Computed values

Formula & Symmetry & System & Functional & Remark & Calculated band-gap energy [eV] & measured \\
\hline
indium phosphide & - & (110) surface, d_slab = 16.8 Å & HSE06@PBE & - & 1.5 & bulk InP (F-43m): band gap 1.3 eV (300 K) \\
As1 Ga1 In1 N1 & R3m, No. 160 & (11-20) surface, d_slab = 5.4 Å & DFT-PBEsol & doubtful: the gap is so narrow that the bands may be crossed or inverted & 0.1 & - \\